Calculated properties

Within DD-RSH-CAM, As at an interstitial site in 3C-carborundum (space group F-43m) (remark: the guest may have taken a host atom's site) is found to have an As–C nearest-neighbour bond length for charge +5 of 1.90 angstrom, an As–Si nearest-neighbour bond length for charge +2 of 2.20 angstrom, an As–Si nearest-neighbour bond length for charge +1 of 2.21 angstrom and an As–Si nearest-neighbour bond length for charge 0 of 2.20 angstrom.